DFT results

PdCo$_3$Ca$_2$Ge$_2$P$_2$ (C2, no. 5) by DFT-LDA (remark: doubtful: it includes the strain energy of another functional's geometry) -> E$_f$ -0.77 eV atom⁻¹
TiCu$_2$MgTe$_4$ (I$\bar{4}$2m, no. 121) by r2SCAN meta-GGA -> calculated density 5.127 g/cm3, avg. NN distance r$_{NN}$ 2.625 Å, cell parameter a 6.159 Å, lattice parameter c 12.12 Å, avg. NN distance at the Ti site (4 neighbors) 2.634 Å